Computed values

| crystal | symmetry | system | method | remark | classical barrier for hole capture at charge state -2 (configuration-coordinate diagram) [eV] |
|---|---|---|---|---|---|
| monoclinic HfO2 | P21/c | Cd on Hf's site, net spin 1 μB at charge -1 and 0 μB at charge -2 | HISS | one charge is never the lowest (negative U); the host also self-traps holes; from an extrapolated curve; such barriers missed their lab check, and real ones can be far lower | 0.05 |